{"formula": "Sn_Ru in a-Ru₅₀Zr₅₀", "case": "averaged over sites", "xc": "PBEsol on r2SCAN geometries", "remark": "not checked against measurements; a learned potential made the glass; sites were chosen for an easy hop of the host's atom", "barrier to jump into a neighbouring Ru vacancy [eV]": 0.89}
{"formula": "Ge_Ru in a-Ru₇₂B₂₈", "case": "averaged over sites", "xc": "r2SCAN", "remark": "not checked against measurements; a learned potential made the glass; some hops end in hardly any well; some hops don't start from their lowest state; only 2 sites gave a value; sites were chosen for an easy hop of the host's atom", "barrier to jump into a neighbouring Ru vacancy [eV]": 0.76}
{"formula": "Sb on Ru's site in amorphous Ru80P20", "case": "mean over sites", "xc": "RPBE on r2SCAN geometries", "remark": "not checked against measurements; a learned potential made the glass; some hops end in hardly any well; sites were chosen for an easy hop of the host's atom", "barrier to jump into a neighbouring Ru vacancy [eV]": 0.55}